First-principles data

clean Si(001)-2x1, reaction AsH2C(CH3)3(g) → AsHC(CH3)3* + H* (dissociative adsorption; AsHC(CH3)3 goes to the Si atom and H to the Ge atom) at the two atoms of one dimer (bare Si and bare Ge), 2.36 nm² cell
functional: r2SCAN+rVV10
remark: this method missed its lab check on barriers
activation barrier relative to the adsorbed state: 0.70 eV
ΔETS with reactants at infinite separation as reference: -0.87 eV
reverse reaction barrier: 1.31 eV

tetragonal W5Si3 (space group I4/mcm, #140), 0.2 at.% excess Si
functional: r2SCAN + dilute-defect thermodynamics
remark: this method missed its lab check on diffusion in compounds
effective activation energy of Si vacancy diffusion along the c axis at 300 °C (formation + migration): 2.82 eV
effective activation energy of W vacancy diffusion along the c axis at 300 °C (formation + migration): 3.00 eV
c-axis effective activation energy for diffusion mediated by Si interstitials at 300 °C, E_f + Em: 4.70 eV

charge-compensated Y/Ge co-doped polar orthorhombic ZrO2 (Pca2_1) with Y on 6.25% and Ge on 3.12% of cation sites and vacancies on 1.56% of O sites, stress-free, one quasi-random Zr29Y2GeO63 cell, uniform polarization reversal through the tetragonal structure
functional: DFT-r2SCAN
remark: not checked against measurements
polarization switching barrier: 31.8 meV per formula unit
end-point energy difference of the switching path (final minus initial) at fixed dopant arrangement: 26.4 meV per formula unit
spontaneous polarisation along c, taken as half the switched charge: 42.2 μC/cm2

pair of neutral B and Cu atoms in vacuum, lowest electronic state found
functional: scalar-relativistic r2SCAN
energy separation of the two lowest-lying electronic configurations found at an internuclear distance of 1.2 Å: 0.33 eV
energy separation of the two lowest-lying electronic configurations found at an internuclear distance of 1.3 Å: 0.17 eV
energy separation of the two lowest-lying electronic configurations found at an internuclear distance of 1.4 Å: 0.02 eV
energy separation of the two lowest-lying electronic configurations found at an internuclear distance of 1.5 Å: 0.12 eV
energy separation of the two lowest-lying electronic configurations found at an internuclear distance of 1.6 Å: 0.24 eV